Simulation summary

Calculations on Cr1 Mn1 P8 in C2 with TPSS (remark: doubtful: it includes the strain energy of another functional's geometry) yield an E_f of -0.28 eV per atom. Calculations on K2TaNbO6 in P-31c with MACE-MPA-0 (machine-learned potential) yield an E_f of -2.68 eV per atom. With PET-OMat-S (machine-learned potential), we obtain for Co1 Ge2 Ir1 Mn2 in P-6m2 an E_f of -0.19 eV per atom. With DFT-PBE, we obtain for Se2 Ta1 Te2 W1 in P-6m2 (remark: doubtful: it includes the strain energy of another functional's geometry) an E_f of -0.44 eV per atom. With DFT-PBEsol, we obtain for Ba1 Hf2 O6 Pb1 in P4/mmm an E_f of -2.98 eV per atom. Calculations on Co1 F11 Li1 Zr2 in C2/m with PBE+U yield an E_f of -3.66 eV per atom. With DFT-PBE, we obtain for Br1 Cl2 K3 in Immm an E_f of -1.93 eV per atom. Calculations on Hg2SSe in R-3m with PET-OMat-S (machine-learned potential) yield an E_f of 0.00 eV per atom. Calculations on I5 Mg4 P1 in P-62m with DFT-PBE yield an E_f of -0.92 eV per atom. With PET-OMat-S (machine-learned potential), we obtain for ordered In0.75Ga0.25P in R3m an E_f of -0.25 eV per atom. With DFT-PBEsol, we obtain for C1 Hf1 N1 Zr1 in P4/mmm an E_f of -1.52 eV per atom. With vdW-DF-cx, we obtain for Re1 S6 Se2 V3 in P3m1 (remark: doubtful: it includes the strain energy of another functional's geometry) an E_f of -0.83 eV per atom. Calculations on Al1 Ga1 In1 N3 in P3m1 with DFT-PBE yield an E_f of -0.19 eV per atom. With DFT-r2SCAN, we obtain for Hf1 S4 Se4 W3 in P-6m2 (remark: doubtful: it includes the strain energy of another functional's geometry) an E_f of -0.88 eV per atom. Calculations on ordered GaP0.5As0.5 in R3m with PET-OMat-S+D3(BJ) (machine-learned potential) yield an E_f of -0.34 eV per atom. Calculations on Al1 In1 O6 Sc2 in R3 with SevenNet-0 (machine-learned potential) yield an E_f of -2.90 eV per atom. With DFT-PBE, we obtain for In1 Ni2 O6 Sb1 in R3 (remark: doubtful: it includes the strain energy of another functional's geometry) an E_f of -1.16 eV per atom. Calculations on Co1 Pt1 Si1 in F-43m with SevenNet-l3i5 (machine-learned potential) yield an E_f of -0.55 eV per atom. With DFT-PBE, we obtain for Hf1 O9 Pb3 Zr2 in Cmmm an E_f of -2.47 eV per atom. Calculations on Ag6 Au1 Co5 in P3m1 with PET-OMat-S (machine-learned potential) yield an E_f of 0.25 eV per atom. Calculations on Ga1 In1 P1 Sb1 in Pmm2 with DFT-PBEsol yield an E_f of -0.12 eV per atom. Calculations on MgReSbBi in I4/mmm with PW91 yield an E_f of 0.41 eV per atom. With PBE+U, we obtain for As1 Gd1 Mg3 P2 in P6_3/mmc an E_f of -0.85 eV per atom. Calculations on Lu2GaAlO6 in C2/m with revTPSS (remark: doubtful: it includes the strain energy of another functional's geometry) yield an E_f of -3.00 eV per atom.